Simulation summary

Crystal; Space group; System; Theory; Remark; Result
ligand redistribution Sn(C2H5)2(CH3)2(g) + Zn(C2H5)2(g) → Sn(C2H5)3(CH3)(g) + Zn(C2H5)(CH3)(g); -; -; ωB97X-D3(BJ); -; "bond length r(Sn–C) (reactant 1, reacting bond) 2.14 Å; Mayer bond order (MBO) of the reactive Sn–C bond in the first reactant 1.04; Hirshfeld partial charge on the Sn atom of the first reactant 0.50 e; reacting Zn-C bond distance in reactant 2 1.96 Å; Mayer bond index for the Zn-C bond that reacts in the second reactant 0.97; q(Zn) (Hirshfeld, second reactant) 0.48 e"
short-circuited IrO2(100)/Pca2_1-Hf0.5Zr0.5O2(001)/IrO2(100) heterostructure with each electrode terminated by its O plane; -; 8 cation planes thick, ordered alloy, rutile IrO2 strained to fit the film, abrupt single-domain model, polarization counted from cubic fluorite, with 1/2 O added for each outermost cation at its top interface, polarized toward the top interface, reached by spontaneous reversal from the opposite polarity, planes counted from the interface that the polarization points away from; r2SCAN+rVV10; not checked against measurements; "PDOS of cation plane 1 at the Fermi level 0.051 per eV per cation; PDOS of cation plane 2 at the Fermi level 0.0036 per eV per cation; PDOS of cation plane 3 at the Fermi level 0.00041 per eV per cation; PDOS of cation plane 4 at the Fermi level 3.4e-05 per eV per cation; PDOS of cation plane 5 at the Fermi level 2e-05 per eV per cation; PDOS of cation plane 6 at the Fermi level 0.00021 per eV per cation"
Sb in place of Si at the coincidence-lattice heterointerface of C54 TiSi2(001) and a graphene bilayer; -; 1 solute per 0.59 nm² of interface area, 1:4 surface unit-cell matching, 0.1° relative rotation, graphene strains -2.8% and -3.4%, a ≤ b ≤ c axis order; r2SCAN+rVV10; "not checked against measurements; an idealized interface, with no sites tried inside the graphene; the fracture surfaces are metastable"; free-surface segregation energy from a substitutional site in bulk TiSi2 (negative if bound) (solute on the graphene fracture surface) 2.48 eV
ordered AlSb0.75As0.25; P-43m, #215; tungsten-on-aluminum substitution, alloy with an ordered atomic arrangement; HSE06 hybrid DFT; -; emission bandwidth at 300 K for electron capture by a center of charge +1 0.25 eV
hydroxylated m-HfO2(-111) with 2.3 terminal and 2.3 bridging OH per nm²; -; "reaction O-H* + O-SiH(NMe2)2* → (O)2SiH(NMe2)* + HNMe2 (later ligand exchange; following O-H* + SiH(NMe2)3 → O-SiH(NMe2)2* + HNMe2; the grafted Si is bonded to one O of the surface), simulation box cross-sectional area: 1.31 nm2"; HSE06-D3(BJ)//r2SCAN+rVV10; not checked against measurements; reaction energy, separated-product limit, at the best site found 0.11 eV
a 4-atom Ni cluster on β-Si3N4(10-10) with 4.5 NH2 and 4.5 NH per nm²; -; lowest form found, unreacted with the surface; r2SCAN+rVV10; "this method missed its lab check; an atom lies within the surface; rests on an intact structure that is metastable against reacting with the surface"; fragmentation energy into adsorbed clusters of 2 and 2 atoms 2.06 eV
bare monoclinic ZrO2(001) substrate; -; ordered monolayer of the alcohol C4H10O (R-OH → RO* + H*, R = butyl, H* on a surface anion), packing density 2.48 molecules/nm², 2 per supercell; rev-vdW-DF2; "this kind of calculation missed its lab check; such changes were mostly too negative; the surface may rebuild to a lower form"; surface-dipole contribution to the work function change on coating (vacuum-level step, no band bending) -1.00 eV
F_O in amorphous In-Ga-Zn-O (In:Ga:Zn = 2:1:2); -; defect charge +1, F in its fluoride (−1) form, bound to Ga (1.83 Å, 2.21 Å) and In (2.28 Å); r2SCAN meta-GGA; a learned potential made the glass; "harmonic frequency of the defect's highest localized mode with the host clamped 527 1/cm; Bader charge q_Bader of that F -0.79 e"
the aqueous oxidation of the Ge-H bond of Ge(SiH3)3-H (a cluster model of SiGe) by H2O2 with F⁻; -; 3 further explicit waters, etchant at 1 mol/L, its parts already together, one-step oxidation; r2SCAN-D4/SMD//B3LYP-D4; this method missed its lab check; "G(reactant complex) − G(separated reactants) at 25 °C 21.5 kJ/mol; free-energy barrier relative to infinitely separated reactants, Ge-O forms, H-O forms, Ge-H breaks, O-O breaks, H transfer, 25 °C 86.5 kJ/mol; G_rel of the product complex (25 °C, reference: infinitely separated reactants) -321.0 kJ/mol"
pair of neutral Lu and Re atoms in vacuum; -; zero of energy at infinitely separated atoms, lowest electronic state obtained; scalar-relativistic ωB97M-V; "not checked against measurements; lacks spin-orbit coupling, which matters here"; "pair potential V(r) at r = 1.8 Å 3.802 eV; pair potential V(r) at r = 2 Å 0.535 eV; pair potential V(r) at r = 2.2 Å -0.766 eV"
threefold-coordinated Ge with a dangling bond, bonded to two Ge and one Si, near the interface of SiO2 on strain-relaxed Si0.25Ge0.75(001); -; 0.5 Å into the Si0.25Ge0.75 from interface 2, total charge 0, reaction: Ge• + HCl → Ge-Cl + H; r2SCAN + harmonic transition-state theory; "one path at one site in one model; a route with other bond changes is lower; only H's modes are counted; no tunnelling; not checked against measurements"; "k_H/k_D for the forward reaction at 125 °C 4.5; k_H/k_D for the forward reaction at 400 °C 2.5; kinetic isotope effect on the reverse rate constant, k_H/k_D, at 125 °C 1.5; kinetic isotope effect on the reverse rate constant, k_H/k_D, at 400 °C 1.4"
amorphous In-Ga oxide (In:Ga = 2:1); -; O atom (bonded to 2 In and 2 Ga at 1.85 to 2.23 Å), defect-free, quenched sample 8; LAK on r2SCAN geometries; "such values missed their lab check; a learned potential made the glass"; ¹⁷O quadrupole coupling constant (C_Q) 2.60 MHz
the aqueous cleavage of the Si-N bond of Si(OH)2F-NHSiH3 (a cluster model of silicon nitride) by HO2⁻ (keeping its O-O bond); -; 3 further explicit waters, etchant at 1 mol/L, associative path; r2SCAN-D4/SMD//B3LYP-D4; "this method missed its lab check; ωB97M-V's Si-N barriers are far below those from measured etch rates"; "maximum Gibbs energy rise from the reactants or any minimum to a later transition state at 25 °C 33.1 kJ/mol; log10 of the Eyring rate constant per bond (s⁻¹) at 25 °C and 1 M etchant 7.0"
first transition state in the aqueous cleavage of the Si-Si bond of SiF-Si at a corner of a ten-atom cage cut from silicon and capped with H, as on a (111) face (a cluster model of silicon) by acid hydrolysis with H3O⁺; -; "3 further explicit waters, etchant at 1 mol/L, associative path; at this point: Si-O forms and H transfer"; ωB97M-V/SMD//B3LYP-D4; -; "Wiberg bond index of the Si–Si bond to the leaving group 0.87; IAO partial charge of the central Si 0.68 e; IAO partial charge of the leaving silicon atom 0.10 e; Wiberg bond index (WBI) for the incipient Si–O bond 0.42"
clean Ta(110) surface; -; Mo atom (bonded to 4 Ta of the surface) of reacted MoCl5 (split into Mo (on Ta) and 5 × Cl (on Ta)), adsorbate coverage of 0.81 per nm²; PBEsol ΔSCF on r2SCAN+rVV10 geometries; "not checked against measurements; other products may be lower; less sure for a transition metal in a compound"; Mo 3d5/2 core-level shift vs. Mo bonded to 6 C in gaseous molybdenum hexacarbonyl (adsorbate-free surface work function added) -3.16 eV
amorphous In2O3; -; "In atom (bonded to 6 O; to 5 O without the defect; 2.82 Å from the defect) at interstitial H (charge +1; as a hydroxyl; nearest metals In at 2.6 Å, In at 2.6 Å, In at 2.6 Å, In at 2.7 Å and In at 2.8 Å)"; LAK on r2SCAN geometries; "such values missed their lab check, which had only other elements; a learned potential made the glass"; ¹¹⁵In NMR quadrupolar coupling parameter C_Q 203 MHz